Computed values

At the MVS level, Na2LiSb (F-43m) shows an effective mass of electrons of 0.30 mₑ. According to N12-SX, Hg2Mg2Se3Te (No. 156) has a mean atomic volume of 30 A^3/atom.